Calculated properties

Compound & Symmetry & Case & Method & Remark & Result \\
\hline
MgS & Cmc21 & - & TASK & - & CBM effective mass 0.32 m_0 \\
Mo8WTa3 & Immm & - & DFT-r2SCAN & - & formation energy -0.14 eV atom⁻¹ \\
AlZnZr2 & I4/mmm & (100)-oriented surface, 6.4 Å film & r2SCAN+SOC & - & theoretical band gap 0.00 eV \\
4H(a)-TaSe2 & - & substitutional Pt impurity at the Ta site (PtTa) (site 1 of 3), 1 in 16 & rVV10 & doubtful: the cell isn't fully relaxed & electronic density of states near the Fermi level (within about 0.4 eV) 0.583 states/eV per atom \\
Cu6NiRh & P4/mmm & substitutional Ag impurity at the Cu site (AgCu) (next to 8 Cu and 4 Rh), 1 in 24 & TM & doubtful: it includes the strain energy of another functional's geometry & substitutional energy 0.69 eV \\
Al3Au2Y & P6/mmm & - & DFT-HSE06 & - & electronic density of states near the Fermi level (within about 0.4 eV) 0.221 states/eV per atom \\
Sn2CuAs3 & Cc & (010)-oriented surface, 12.4 Å film & DFT-HSE06 & doubtful: so small a gap may close between the k-points & theoretical band gap 0.09 eV \\
ZrTa2C3 & C2/c & (010) surface, 4.8 Å film & DFT-r2SCAN & - & WF 3.39 eV \\